Crystal	Theory	Shortest film–substrate distance [Å]	Interfacial dipole energy [eV]
hexagonal Re(101̄0)/scheelite-type CaWO₄(001) stack	r²SCAN+rVV10	2.00	0.489